rock-salt MgO with 2 Ti in place of Mg and 4 Li in place of Mg in a 16 f.u. cell, most favorable arrangement found, cell and ions relaxed, space group C2/m, referred to pseudo-cubic axes a ≤ b ≤ c | PBEsol on r2SCAN+rVV10 geometries (remark: this method missed its lab check) | optical relative permittivity parallel to a 3.70 | electronic dielectric constant ε∞ along b 3.70 | electronic (ion-clamped) permittivity along c 3.73
(Mg, W) co-doped rutile TiO2 with 1 Mg and 1 W on Ti sites in 16 formula units, lowest-energy arrangement found, fully relaxed cell, space group Fmm2, axes of the ideal rutile cell with a ≤ b | LDA (remark: the same calculation in PBEsol on the r2SCAN+rVV10 structure missed its lab check) | optical relative permittivity parallel to a 7.10 | electronic dielectric constant ε∞ along b 7.10 | electronic (ion-clamped) permittivity along c 8.27
perovskite SrZrO3 with 1 Zr replaced by Si in a supercell of 8 formula units, unstressed R-3 structure, pseudo-cubic axes ordered a ≤ b ≤ c | PBEsol on r2SCAN+rVV10 geometries (remark: this method missed its lab check) | optical relative permittivity parallel to a 4.63 | electronic dielectric constant ε∞ along b 4.63 | electronic (ion-clamped) permittivity along c 4.63
perovskite BaZrO3 with 1 Y for Zr and 1 interstitial H in 8 formula units, lowest arrangement found, stress-free, space group P1, pseudocubic axes a ≤ b ≤ c | PBEsol (remark: the same calculation in PBEsol on the r2SCAN+rVV10 structure missed its lab check) | optical relative permittivity parallel to a 4.83 | electronic dielectric constant ε∞ along b 4.76 | electronic (ion-clamped) permittivity along c 4.86
rocksalt MgO/BeO (111) superlattice, 1/1 superlattice, fully relaxed, space group R3, pseudocubic axes with a ≤ b ≤ c | PBEsol on r2SCAN+rVV10 geometries (remark: this method missed its lab check; the rock-salt cell is probably only metastable; the structure is a saddle, not a minimum) | optical relative permittivity parallel to a 3.39 | electronic dielectric constant ε∞ along b 3.39 | electronic (ion-clamped) permittivity along c 3.39
(Ga, Sb) co-doped rutile TiO2 with 1 Ga and 1 Sb on Ti sites in 16 formula units, lowest-energy arrangement found, fully relaxed cell, space group Fmm2, axes of the ideal rutile cell with a ≤ b | PBEsol (remark: the same calculation in PBEsol on the r2SCAN+rVV10 structure missed its lab check; its symmetry isn't settled) | optical relative permittivity parallel to a 6.81 | electronic dielectric constant ε∞ along b 6.81 | electronic (ion-clamped) permittivity along c 8.16
anatase-type TiO2 with Ti-site co-doping by 1 Er and 1 Ta per 16 formula units, space group P1, fully optimized lattice, most stable atomic arrangement found, axes referred to ideal anatase with a ≤ b | PBEsol on r2SCAN+rVV10 geometries (remark: this method missed its lab check) | optical relative permittivity parallel to a 6.46 | electronic dielectric constant ε∞ along b 6.47 | electronic (ion-clamped) permittivity along c 5.91